Simulation summary

* TiN (100), bare, reaction Mo(NMe2)4 → C8H23MoN4* + H* (by C-H scission, on the surface's metal atoms; Mo(NMe2)4 = tetrakis(dimethylamido)molybdenum) at a full inhibitor layer of bis(dimethylamino)dimethylsilane (bound by SiMe2(NMe2)2 → SiC4H12N* + C2H6N*; 1.1 per nm²), less one molecule per cell,, A = 1.78 nm² per cell: r2SCAN+rVV10 r‡(C–H) for the reacting atoms 1.63 Å, r‡(H–Ti) for the reacting atoms 1.86 Å, r‡(C–Ti) for the reacting atoms 2.33 Å